Compound, Symmetry, Case, Functional, Remark, Calculated lowest direct bandgap [eV]
I5Li2Rb3, #44, at the lattice parameters of Cs3Li2I5, PBEsol+D3(BJ), doubtful: it relaxed to a cell whose proportions differ from the given one's by over 8%, 3.627